Calculated properties

| formula | symmetry | system | method | remark | result |
|---|---|---|---|---|---|
| Be2(BO3)F | R-3c | holes | HSE06+SOC | - | thermopower at 900 K for a doping level of 1e+18 cm⁻³ 823 uV/K; thermopower at 900 K for a doping level of 1e+19 cm⁻³ 625 uV/K; thermopower at 900 K for a doping level of 1e+20 cm⁻³ 428 uV/K; thermopower at 900 K for a doping level of 1e+21 cm⁻³ 238 uV/K |
| C14H6AgN7O3 | No. 8 | hole carriers | HSE06+SOC | - | thermopower at 900 K for a doping level of 1e+18 cm⁻³ 722 uV/K; thermopower at 900 K for a doping level of 1e+19 cm⁻³ 524 uV/K; thermopower at 900 K for a doping level of 1e+20 cm⁻³ 324 uV/K; thermopower at 900 K for a doping level of 1e+21 cm⁻³ 111 uV/K |
| 3R-molybdenum disulphide | - | n-type carriers | r2SCAN+SOC | The undoped crystal's own electrons and holes change the coefficient by 10 μV/K or more up to 10¹⁸ per cm³ at 900 K, and the second set's often at heavier doping and lower temperature too. Those values hang on the gap, and on giving electrons and holes the same relaxation time. r2SCAN usually makes a gap too narrow. HSE06 gives these bands a gap of 1.41 eV | thermopower at 900 K for a doping level of 1e+18 cm⁻³ -571 uV/K; thermopower at 900 K for a doping level of 1e+19 cm⁻³ -577 uV/K; thermopower at 900 K for a doping level of 1e+20 cm⁻³ -383 uV/K; thermopower at 900 K for a doping level of 1e+21 cm⁻³ -192 uV/K |
| Ag2HgGeSe2S2 | Fmm2 | electrons | r2SCAN+SOC | The undoped crystal's own electrons and holes change the coefficient by 10 μV/K or more up to 10¹⁸ per cm³ at 600 K and up to 10¹⁹ at 900 K, and the second set's often at heavier doping and lower temperature too. Those values hang on the gap, and on giving electrons and holes the same relaxation time. r2SCAN usually makes a gap too narrow. HSE06 gives these bands a gap of 0.82 eV | thermopower at 900 K for a doping level of 1e+18 cm⁻³ -99 uV/K; thermopower at 900 K for a doping level of 1e+19 cm⁻³ -121 uV/K; thermopower at 900 K for a doping level of 1e+20 cm⁻³ -83 uV/K |
| Ba$_{2}$Br$_{2}$O | Ibam | holes | r2SCAN+SOC | - | thermopower at 900 K for a doping level of 1e+18 cm⁻³ 828 uV/K; thermopower at 900 K for a doping level of 1e+19 cm⁻³ 630 uV/K; thermopower at 900 K for a doping level of 1e+20 cm⁻³ 432 uV/K; thermopower at 900 K for a doping level of 1e+21 cm⁻³ 236 uV/K |
| anorthite (CAS2) | P-1 | n-type carriers | r2SCAN+SOC | - | thermopower at 900 K for a doping level of 1e+18 cm⁻³ -541 uV/K; thermopower at 900 K for a doping level of 1e+19 cm⁻³ -345 uV/K; thermopower at 900 K for a doping level of 1e+20 cm⁻³ -162 uV/K |
| clinoenstatite (magnesium metasilicate) | - | holes | HSE06+SOC | The holes are so heavy that they may hop rather than move in bands, which the calculation assumes | thermopower at 900 K for a doping level of 1e+18 cm⁻³ 802 uV/K; thermopower at 900 K for a doping level of 1e+19 cm⁻³ 604 uV/K; thermopower at 900 K for a doping level of 1e+20 cm⁻³ 406 uV/K; thermopower at 900 K for a doping level of 1e+21 cm⁻³ 207 uV/K |
| Cl$_{3}$CsCu$_{2}$ | Cmcm | n-type carriers | r2SCAN+SOC | - | thermopower at 900 K for a doping level of 1e+18 cm⁻³ -525 uV/K; thermopower at 900 K for a doping level of 1e+19 cm⁻³ -329 uV/K; thermopower at 900 K for a doping level of 1e+20 cm⁻³ -149 uV/K |
| Bi$_{2}$GeO$_{5}$ | C2/c | holes | HSE06+SOC | The holes are so heavy that they may hop rather than move in bands, which the calculation assumes | thermopower at 900 K for a doping level of 1e+18 cm⁻³ 820 uV/K; thermopower at 900 K for a doping level of 1e+19 cm⁻³ 622 uV/K; thermopower at 900 K for a doping level of 1e+20 cm⁻³ 424 uV/K; thermopower at 900 K for a doping level of 1e+21 cm⁻³ 224 uV/K |
| Ge3Si13 | P1 | holes | HSE06+SOC | - | thermopower at 900 K for a doping level of 1e+18 cm⁻³ 605 uV/K; thermopower at 900 K for a doping level of 1e+19 cm⁻³ 442 uV/K; thermopower at 900 K for a doping level of 1e+20 cm⁻³ 250 uV/K; thermopower at 900 K for a doping level of 1e+21 cm⁻³ 86 uV/K |
| As$_{3}$GeSi$_{2}$ | C2/m | n-type carriers | r2SCAN+SOC | The undoped crystal's own electrons and holes change the coefficient by 10 μV/K or more up to 10¹⁸ per cm³ at 900 K, and the second set's often at heavier doping and lower temperature too. Those values hang on the gap, and on giving electrons and holes the same relaxation time. r2SCAN usually makes a gap too narrow. HSE06 gives these bands a gap of 1.24 eV | thermopower at 900 K for a doping level of 1e+18 cm⁻³ -490 uV/K; thermopower at 900 K for a doping level of 1e+19 cm⁻³ -438 uV/K; thermopower at 900 K for a doping level of 1e+20 cm⁻³ -249 uV/K; thermopower at 900 K for a doping level of 1e+21 cm⁻³ -99 uV/K |
| Ba$_{2}$S$_{5}$ScY | Cmc2$_{1}$ | n-type carriers | HSE06+SOC | - | thermopower at 900 K for a doping level of 1e+18 cm⁻³ -571 uV/K; thermopower at 900 K for a doping level of 1e+19 cm⁻³ -374 uV/K; thermopower at 900 K for a doping level of 1e+20 cm⁻³ -188 uV/K; thermopower at 900 K for a doping level of 1e+21 cm⁻³ -59 uV/K |